Calculations on TiVWMoS8 in #25 with DFT-LDA (remark: doubtful: it includes the strain energy of another functional's geometry) yield a mixing enthalpy with respect to Pmm2 V2WMoS8 and Pmm2 Ti2WMoS8 of 2.732 meV per atom.